DFT results

Q: What does DFT-PBEsol give for GaNbZr (No. 139)?
A: The magnetic moment per atom is 0.0 μB per atom.

Q: What does DFT-PBE give for Be3LiB2 (No. 191)?
A: The magnetic moment per atom is 0.0 μB per atom.

Q: What does vdW-DF3-opt2 give for LuSe2S (No. 63)?
A: The E_f is -1.3 eV per atom.

Task: estimate the DFT-r2SCAN result for LiSi8 (No. 44).
Answer: magnetic moment per atom 0.0 μB per atom

Task: estimate the r2SCAN+rVV10 result for PdNa2S2 (No. 36).
Answer: min ω_opt(Γ) 37 cm^-1 and highest Γ-point phonon frequency including LO–TO splitting 352 cm^-1

Task: estimate the DFT-PBE result for ordered PtIn0.5Al0.5 (No. 140).
Answer: magnetic moment per atom 0.0 μB per atom

Task: estimate the DFT-r2SCAN result for Ra2CuHg (Amm2).
Answer: atomic volume 39 Å³/atom

Task: estimate the isotropic Eliashberg theory in r2SCAN result for YRh3H (Pm-3m).
Answer: superconducting critical temperature T_c from the isotropic Eliashberg equations 2.2 K